FeB2(100) surface (space group Pnma), 4.8 Å film / PBEsol / surface energy 3.06 J/m²
MoPt2-type VNi2(010) surface, 7.0 Å film / MEAM (force field) / surface energy 2.53 J/m²
KC(100) surface (space group Immm), 9.3 Å film / PET-OMat-S (machine-learned potential) / surface energy 0.28 J/m²
NbRu2Al (space group P4/mmm), (110) surface, 4.4 Å film / PBEsol (remark: doubtful: it includes the strain energy of another functional's geometry) / surface energy 2.60 J/m²
ordered W0.25Mo0.75(110) surface (space group Cmme), 7.8 Å film / PBE / surface energy 3.13 J/m²
B4 ZnO(10-10) surface, 11.2 Å film / MACE-MPA-0 (machine-learned potential) / surface energy 0.89 J/m²
AuCuSb(010) surface (space group Pmm2), 6.3 Å film / PET-OMat-S (machine-learned potential) / surface energy 0.63 J/m²
ordered Cd0.25Hg0.5Zn0.25S(010) surface (space group Cm), 8.2 Å film / MACE-MPA-0 (machine-learned potential) / surface energy 0.22 J/m²
MgZn2O3 (space group C2/m), (100) surface, 8.9 Å film / LDA / surface energy 2.05 J/m²
cubic RuTe2(001) surface, 12.9 Å film / PBE / surface energy 0.81 J/m²
Sc2AlN3(10-10) surface (space group P-3m1), 5.3 Å film / PET-OMat-S (machine-learned potential) / surface energy 2.35 J/m²
rock-salt LiCl(110) surface (space group Fm-3m), 9.0 Å film / PBE+D3 (remark: doubtful: it includes the strain energy of another functional's geometry) / surface energy 0.62 J/m²
PtZnSn2 (space group P-3m1), (10-10) surface, 15.2 Å film / PBEsol (remark: doubtful: it includes the strain energy of another functional's geometry) / surface energy 0.79 J/m²
ordered CuGa0.5Al0.5O2(10-10) surface (space group P-3m1), 5.0 Å film / MACE-MPA-0 (machine-learned potential) / surface energy 0.71 J/m²
AuCuSb2(10-10) surface (space group P-3m1), 11.1 Å film / PET-OMAD-S (machine-learned potential) / surface energy 0.51 J/m²
ScVMnCo(110) surface (space group P4mm), 6.2 Å film / MACE-MPA-0 (machine-learned potential) / surface energy 1.69 J/m²
TaNbCN (space group R3m), (11-20) surface, 7.8 Å film / PBEsol / surface energy 3.03 J/m²
hcp Ru(10-10) surface, 9.3 Å film / EAM (force field) / surface energy 2.93 J/m²
MoCrAl(110) surface (space group I4mm), 8.8 Å film / PBE (remark: doubtful) / surface energy 2.14 J/m²
ordered RuGa0.5Al0.5(110) surface (space group P4/mmm), 4.2 Å film / PET-OMAD-S (machine-learned potential) / surface energy 2.14 J/m²
ordered Mg0.25Zn0.75O(11-20) surface (space group P3m1), 4.9 Å film / r2SCAN+rVV10 / surface energy 1.45 J/m²
In(001) surface (space group I4/mmm), 9.1 Å film / CHGNet 0.3.0 (machine-learned potential) / surface energy 0.11 J/m² [measured: In (I4/mmm): mean surface energy = 0.63 J/m² (generally measured just below the melting point)]
TiSiC2(11-20) surface (space group P63mc), 8.1 Å film / PET-OMat-S+D3(BJ) (machine-learned potential) / surface energy 2.26 J/m²
Ni2Si(100) surface (space group Pnma), 9.8 Å film / revPBE (remark: doubtful: it includes the strain energy of another functional's geometry) / surface energy 1.80 J/m²